Computed values

Pd₃Pt₂Y in R-3m, rhombohedral, (0001) face, 21.1 Å film by r2SCAN -> average DOS within approximately ±0.2 eV of the Fermi level 0.696 states/eV per atom
In3Sb2 in P-3m1, (10-10) surface, 4.2 Å film by r2SCAN -> surface energy σ 0.58 J/m^2
Pd3Ni3In14 in R3m, Pt substituting for Ni, 1 in 6 by HSE06 -> substitution energy -1.22 eV
thortveitite-type indium disilicate by GAM -> theoretical largest energy gap near the Fermi level 3.099 eV, theoretical E_LUMO − E_HOMO 3.099 eV